Computed values

formula & symmetry & system & theory & remark & result \\
\hline
211 MAX phase Nb2AlC & - & r2SCAN structure & r2SCAN + SOC & - & product of bulk resistivity and electron mean free path for current along a, with constant mean free path 9.93 ×10⁻¹⁶ Ω m²; c-axis ρ₀λ figure of merit in the constant-mean-free-path approximation 43.4 ×10⁻¹⁶ Ω m²; resistivity times electron mean free path (same λ for all states, from the directional mean of the conductivity) 13.4 ×10⁻¹⁶ Ω m² \\
Au4Al & P213 & r2SCAN structure & HSE & - & product of bulk resistivity and electron mean free path, ρ₀λ, for constant mean free path 21.8 ×10⁻¹⁶ Ω m² \\
Pt5ZnAs & P4/mmm & r2SCAN structure & r²SCAN & - & product of bulk resistivity and electron mean free path for current along a, with constant mean free path 14.7 ×10⁻¹⁶ Ω m²; c-axis ρ₀λ figure of merit in the constant-mean-free-path approximation 15.0 ×10⁻¹⁶ Ω m²; resistivity times electron mean free path (same λ for all states, from the directional mean of the conductivity) 14.8 ×10⁻¹⁶ Ω m² \\
Mo2CoB2 & Immm & r2SCAN structure, axes a < b < c & GGA-PBEsol & - & product of bulk resistivity and electron mean free path for current along a, with constant mean free path 10.5 ×10⁻¹⁶ Ω m²; product of bulk resistivity and electron mean free path for current along b, with constant mean free path 8.87 ×10⁻¹⁶ Ω m²; c-axis ρ₀λ figure of merit in the constant-mean-free-path approximation 14.0 ×10⁻¹⁶ Ω m²; resistivity times electron mean free path (same λ for all states, from the directional mean of the conductivity) 10.7 ×10⁻¹⁶ Ω m² \\
hcp osmium & - & r2SCAN structure & r2SCAN + SOC & - & product of bulk resistivity and electron mean free path for current along a, with constant mean free path 6.89 ×10⁻¹⁶ Ω m²; c-axis ρ₀λ figure of merit in the constant-mean-free-path approximation 4.52 ×10⁻¹⁶ Ω m²; resistivity times electron mean free path (same λ for all states, from the directional mean of the conductivity) 5.86 ×10⁻¹⁶ Ω m² \\
yttrium sesquicarbide & I-43d & r2SCAN structure & GGA-PBEsol & - & product of bulk resistivity and electron mean free path, ρ₀λ, for constant mean free path 49.9 ×10⁻¹⁶ Ω m² \\
rock-salt tantalum carbide & Fm-3m & - & r²SCAN & not checked against measurements; the phonons aren't converged & product of bulk resistivity and electron mean free path, ρ₀λ, for constant mean free path 6.99 ×10⁻¹⁶ Ω m² \\
Ni5Sb2 & C2/m & r2SCAN structure, axes b < c < a & LAK & - & resistivity times electron mean free path (same λ for all states, from the directional mean of the conductivity) 10.0 ×10⁻¹⁶ Ω m² \\